Calculated properties

compound, symmetry, system, theory, remark, result, observed
wurtzite AlSb, P63mc, under biaxial strain of +0.75% in the (0001) plane, MS2, -, hole conductivity effective mass (directional harmonic mean) 0.260 m_0; strain energy per atom 1.290 meV per atom; average in-plane stress (σxx + σyy)/2 (tensile > 0) 0.947 GPa, unstrained AlSb (F-43m): hole mass = 0.4 m_e
BaAl2ZrO6, R32, -, RPBE, -, hole conductivity effective mass (directional harmonic mean) 1.112 m_0, -
Zn2Sn2P3As, C2, under biaxial strain of -1% in the (010) plane, DFT-PBE, -, hole conductivity effective mass (directional harmonic mean) 0.094 m_0; strain energy per atom 1.271 meV per atom; average in-plane stress (σxx + σyy)/2 (tensile > 0) -0.989 GPa, -
MgZn2O3, Cc, "ε_[001] = -1.5%, uniaxial", optB88-vdW, -, hole conductivity effective mass (directional harmonic mean) 0.768 m_0, -
YScN2, P3m1, -, r²SCAN+rVV10, -, hole conductivity effective mass (directional harmonic mean) 0.367 m_0, -
MgZnGaAl3O8, R3m, "+1.6% biaxial strain in the (0001) plane, other dimensions held", DFT-PBEsol, -, hole conductivity effective mass (directional harmonic mean) 1.944 m_0; strain energy per atom 6.621 meV per atom; average in-plane stress (σxx + σyy)/2 (tensile > 0) 6.935 GPa, -
CaMgNCl, I-4m2, -, WC, -, hole conductivity effective mass (directional harmonic mean) 1.124 m_0, -
RbAu, Pm-3m, cell parameters taken from CsAu, DFT (r2SCAN), -, hole conductivity effective mass (directional harmonic mean) 0.263 m_0, -
Li6TeO6, R-3, under biaxial strain of +3.6% in the (0001) plane, GLLB-SC, doubtful, hole conductivity effective mass (directional harmonic mean) 8.140 m_0, -
TiCl4, P2/c, cell parameters taken from ZrCl4, PBE+D3(BJ), doubtful, hole conductivity effective mass (directional harmonic mean) 3.233 m_0, -
SnGe2SiO8, Imm2, at 4 GPa, vdW-DF-C09, -, hole conductivity effective mass (directional harmonic mean) 1.315 m_0, -
BiSeBr, Pnma, on the lattice of BiSeI, DFT (r2SCAN), -, hole conductivity effective mass (directional harmonic mean) 1.010 m_0, -
InBN2, R3m, at 10 GPa, DFT-PBEsol, -, hole conductivity effective mass (directional harmonic mean) 0.379 m_0, -
Pb2BiTaO6, Amm2, +3.38% shear strain between [001] and [100], DFT (r2SCAN), -, hole conductivity effective mass (directional harmonic mean) 0.666 m_0; strain energy per atom -0.300 meV per atom; shear stress τ -0.073 GPa, -
MgGeO2, P4/nmm, -, DFT (LDA), -, hole conductivity effective mass (directional harmonic mean) 1.163 m_0, -
Sc2AlBN4, Pm, -, DFT (r2SCAN), -, hole conductivity effective mass (directional harmonic mean) 2.127 m_0, -